Calculations on a neutral Bi-on-Zr antisite (site 1 of 2) in Zr3Ni4Bi2Sb2 [Fmm2] (33-atom cell, from the pure elements) with HSE06 (remark: doubtful: it includes the strain energy of another functional's geometry) yield a ΔE<sub>f</sub> of 3.52 eV.